Calculated properties

Formula & Space group & Method & Direction-averaged hole mass m$_h$ (harmonic mean) [m0] \\
\hline
Ga$_2$AlN$_3$ & Cmc2$_1$ & GLLB-SC & 0.569 \\